Benchmark for α-Sm2S3 (Pnma)

### Density
| source | value | notes |
|---|---|---|
| DFT-r2SCAN | 5.75 g/cm³ | calculated |
| DFT-PBE | 5.73 g/cm³ | calculated |
| lab | 5.87 g/cm³ | type A |